Computed values

Task: estimate the PET-MAD-S 1.6 (machine-learned potential) result for aluminum nitride [P42/mnm].
Answer: directionally averaged lattice thermal conductivity κL at room temperature 205.1 W/(m·K), basal-plane (⊥ c) lattice thermal conductivity at room temperature 174.6 W/(m·K), lattice contribution to the c-axis thermal conductivity at room temperature 266.1 W/(m·K) and mean phonon thermal conductivity κph at room temperature, excluding phonon-isotope scattering 205.3 W/(m·K)
As measured, AlN (P63mc) has a thermal conductivity of 250 W/(m K) (ceramic). As measured, AlN (phase not stated) has a thermal conductivity of 180 W/(m K) (ceramic, sintered with 8% Y2O3, yttrium aluminate second phase). As measured, AlN (wurtzite, P63mc) has a thermal conductivity of 2.5 W/(cm K), or 250 W/(m K) (single crystal, 300 K).